First-principles data

LDA predicts that tetragonal P42/nmc Hf0.5Zr0.5O2 with Ti substituting 6.25% of the cations (clamped to the polar phase's (001) plane at +1% biaxial strain, in its own lowest orientation, one quasi-random Hf15Zr15Ti2O64 cell) (remark: the same calculation in r2SCAN+rVV10 missed its lab check; the tetragonal cell is distorted, and is tetragonal only on average) has a ΔE vs. polar Pca21 film of 34.8 meV per formula unit.
transition-state theory on rev-vdW-DF2//r2SCAN+rVV10 gives the reaction AlMe2(OiPr) → C5H12AlO* + H* (by C-H scission; AlMe2(OiPr) = isopropoxodimethylaluminium) at a full inhibitor layer of butanethiol (bound by BuSH → C4H9S* + ½ H2; 6.1 per nm²), less one molecule per cell, on Cu(111) (clean surface) (1.48 nm² cell, gas at 10 Pa) (remark: not checked against measurements; an unconfirmed saddle; assumes that the H is carried off; the inhibitors move aside, over an unknown barrier; with estimated vibrations) a log₁₀ of the net reaction rate per surface site (s⁻¹) at 150 °C, side reactions ignored of -10.7, a log₁₀ of the net reaction rate per surface site (s⁻¹) at 250 °C, side reactions ignored of -9.0 and a log₁₀ of the net reaction rate per surface site (s⁻¹) at 350 °C, side reactions ignored of -7.7.
harmonic transition-state theory on optB88-vdW//rev-vdW-DF2 predicts that the surface reaction Ni(CH2CHCH2)2(ads) + H(ads) → Ni(CH2CHCH2)(ads) + CH3CHCH2(ads) on Ni/Si-terminated NiSi(111) (remark: the same calculation in rev-vdW-DF2 missed its lab check on barriers; a much lower path may exist) has a lg(kf/s⁻¹) at 200 °C, site-normalised, unit coverages of -2.9, a lg(kf/s⁻¹) at 300 °C, site-normalised, unit coverages of 0.0, a lg(kf/s⁻¹) at 400 °C, site-normalised, unit coverages of 2.0 and a log10 of the reverse reaction rate per site in s⁻¹ at unit coverages and 300 °C of -8.3.
r²SCAN predicts that an extra H atom in amorphous Mo2C (in one cell, at the highest saddle of the easiest endless path, with nearby atoms Mo 1.74, Mo 1.77, Mo 1.77 Å away) (remark: a learned potential made the glass) has a QTAIM charge on H of -0.48 e, an approximate volume change per added H atom of 2.9 Å³ and a max. host atom displacement (Mo moves most) of 0.15 Å.
r²SCAN predicts that an O atom (neighbours Ga at 1.82 Å (which has 4 O), Ga at 1.89 Å (3 O), Ga at 1.93 Å (5 O); 2.98 Å from the defect) at an O vacancy holding one H (charge 0; as H on metal; the missing O was bonded to 2 Ga and 2 Zn; nearest metals Ga at 1.6 Å, Ga at 1.7 Å, Zn at 2.1 Å, Zn at 2.4 Å and Zn at 2.9 Å) in a-GaZnO (Ga:Zn = 1:1) (remark: a learned potential made the glass; this form is never the stable one in HSE06) has a s contribution to the local spin moment in the PAW sphere of 0.003 electrons and a spin-up minus spin-down p occupancy of the atom's PAW sphere of 0.039 electrons.
harmonic transition-state theory on optB88-vdW//rev-vdW-DF2 predicts that the decomposition of surface-bound CHCHC to surface-bound CHC and CH on silicon-terminated TaSi2(10-12) (remark: the same calculation in rev-vdW-DF2 missed its lab check on barriers; the surface itself rearranges; a much lower path may exist) has a log10 of the rate constant of the forward reaction in s⁻¹ at 200 °C of -6.5, a log10 of the rate constant of the forward reaction in s⁻¹ at 300 °C of -3.1 and a log10 of the rate constant of the forward reaction in s⁻¹ at 400 °C of -0.6.
rev-vdW-DF2 on r2SCAN+rVV10 geometries gives the reaction Hf-O + NH3 → Hf-NH2 + H-O of one molecule with one Hf-O bond in non-crystalline HfSiO4 (at one 2.16 Å bond picked as typical, with the attacked Hf bonded to 7 O, and the leaving O to 3 Hf at angles of 90° and 147° to the bond) (remark: not checked against measurements; a learned potential made the glass; other bonds change too; the search is unsure in glasses with a metal) an energy of the pre-reaction complex relative to the gas-phase molecule and the bare glass of -0.79 eV.
r2SCAN+rVV10 gives the reaction O-H* + MoO2Cl2 → O-MoO2Cl* + HCl at a full inhibitor layer of HCOOH (bound by HCOOH + OH* → CHO2* + H2O; 4.5 per nm²) on amorphous Al2O3 with 7.2 OH/nm² (1.11 nm² cell) (remark: not checked against measurements; an unconfirmed saddle; one patch of a glass that a learned potential made; the slab has a lower form) a ΔETS (vs. separated reactants) of 0.66 eV and a transition-state energy relative to the adsorbed state of 1.67 eV.